Computed values

r²SCAN gives orthorhombic ordered Ge₀.₂₅Si₀.₇₅O₂ in Fmm2, no. 42 (remark: doubtful) a hole effective mass mh* harmonically averaged over directions of 1.642 m_0.